Simulation summary

Formula  Symmetry  System  Theory  Remark  Result
Al3IrLa  -  thin (100)-oriented layer, t ≈ 9 Å, outermost Al atoms replaced with Ge  HSE06  doubtful  D(E) averaged from about 0.2 eV below to about 0.2 eV above EF 0.481 states/eV per atom
BaAg5Ga2  Immm  (010) surface, 3.8 Å film  WC  doubtful: it includes the strain energy of another functional's geometry  surface energy 1.00 J/m^2
KSbP2O8  R-3  As substituting for O (4-fold site), 1 in 32  HSE06  doubtful: it includes the strain energy of another functional's geometry  substitutional energy 5.85 eV
Co2VNb  P4/mmm  Co-site Zn, sublattice concentration 1/16  PBEsol  -  unit-cell edge length a 2.791 Å; lattice parameter c 6.506 Å; average distance from the dopant site to its 4 nearest neighbors 2.544 Å; volumetric strain based on volume per atom 1.045 %
Al5NbTi2  I4/mmm  -  r2SCAN  -  D(E) averaged from about 0.2 eV below to about 0.2 eV above EF 0.569 states/eV per atom
Zn3Mg2Se4Te  R3m  neutral Te antisite on the Se site (site 4 of 4), 40-atom cell, chemical potentials of the pure elements  PBEsol+D3(BJ)  doubtful: it includes the strain energy of another functional's geometry  formation enthalpy 0.86 eV
AlGa3N4  Pmm2  neutral vacancy on the Ga sublattice (site 1 of 2), 32-atom supercell  PBEsol  -  total magnetic moment per cell 3 μ_B; maximum site-projected spin moment 0.512 μ_B
Zr3Sc2C4  C2/m  Zr-site Ta (6-fold site), sublattice concentration 1/9  r2SCAN+SOC  -  substitutional energy -0.04 eV
ScYTe3  P2_1/m  -  PBEsol  -  lowest optical phonon frequency at Γ (imaginary shown as negative) 31.69 cm-1
FeNb2Ta3(100) slab  Cmmm  9.0 Å thick  r2SCAN+rVV10  doubtful: it includes the strain energy of another functional's geometry  surface energy 2.63 J/m^2
Ta3S2  I4/mmm  -  HSE06+D3(BJ)  -  D(E) averaged from about 0.4 eV below to about 0.4 eV above EF 0.368 states/eV per atom
Sn2Ti2ZrSe10  -  neutral vacancy on the Se sublattice (next to 1 Sn and 2 Ti) in a sheet, 30-atom supercell  r2SCAN  -  separation of the outermost nuclei along the surface normal 3.400 Å; average outward displacement of the defect's nearest neighbors 0.430 Å; maximum host-atom displacement Δr_max 0.581 Å
GaCuMn  P6_3/mmc  -  PBEsol  -  formation enthalpy -0.07 eV per atom
GaInSe2  P-6m2  neutral In antisite on the Se site (site 1 of 4), 48-atom supercell  rVV10  doubtful  total magnetic moment per cell 0.373 μ_B; maximum site-projected spin moment 0.038 μ_B
BiPd6Ca  P4/mmm  Ca-site Sc, sublattice concentration 1/4  PBEsol  -  unit-cell edge length a 4.045 Å; lattice parameter c 8.065 Å; average distance from the dopant site to its 12 nearest neighbors 2.811 Å; volumetric strain based on volume per atom -1.007 %
In4P3As  P3m1  (11-20) surface, 8.4 Å film  PBEsol  -  electron affinity (EA) 3.93 eV